Au₂Ni₄MnMgN₂ (I4/mmm), biaxial ε_∥ = -3%, (100) plane / HSE06 (remark: not the ground state; doubtful) / volume 11.7 Å³ per atom
Ag₂AuCo (R3m) / SOGGA (remark: doubtful: it includes the strain energy of another functional's geometry) / energy of formation 0.21 eV per atom
VMoS₄ (P6̄m2) / r2SCAN+rVV10+SOC / density of states within about 0.2 eV of the Fermi level 0.153 states/eV per atom / largest spin moment on one atom 0.998 μB / largest orbital moment on one atom, in size 0.006 μB
Sr₂SiF₈ (C2/m), uniaxial [001] strain of +3%, laterally clamped / TM / calculated band gap 6.41 eV
KTaAs2 (I-42d) / r2SCAN / density 4.558 g/cm³ / mean distance to the nearest neighbour 2.678 Å / lattice constant a 7.133 Å / lattice constant c 10.60 Å / mean distance from the As site to its 2 nearest neighbours 2.443 Å
Cu2CdTiS4 (I-42m) / PBEsol / shear modulus (Hill average) 18.43 GPa / Young's modulus (Hill average) 51.48 GPa / elastic constant C11 100.4 GPa / elastic constant C12 76.65 GPa / elastic constant C13 73.06 GPa
Cu₂NiSc₃ (Cmmm), (001) plane strained biaxially by +3%, remaining dimensions unchanged / PBEsol / density of states within about 0.2 eV of the Fermi level 0.732 states/eV per atom / mean in-plane stress, positive in tension 6.094 GPa
ZrSc₂N (Immm) / r2SCAN / density of states within about 0.2 eV of the Fermi level 0.821 states/eV per atom / mean Fermi velocity 2.865 10⁵ m/s
AlGa₃BP₅ (R3m) / r2SCAN (remark: without LO-TO splitting) / top optical phonon 709 cm⁻¹
Ta₄CO (C2/m) / PBEsol / energy of formation -0.85 eV per atom
Ag₂MgGeO₄ (I4̄) / MACE-MPA-0 (machine-learned potential) / volume 14.5 Å³ per atom
PbHg2ZnTe4 (P3m1) / r2SCAN+SOC / volume 36.0 Å³ per atom